cubic BaCu3O4 (Pm-3n, #223)
functional: DFT-LDA
E_f: -1.1 eV atom⁻¹

orthorhombic Ta3Nb3Pt2 (Pmm2, #25)
functional: TM
E_f: -0.4 eV atom⁻¹

orthorhombic WCu6Ti5 (Cmmm, #65)
functional: r2SCAN meta-GGA
E_f: 0.0 eV atom⁻¹

monoclinic Ge3Sn4 (C2/m, #12)
functional: TM
remark: doubtful: it includes the strain energy of another functional's geometry
E_f: 0.1 eV atom⁻¹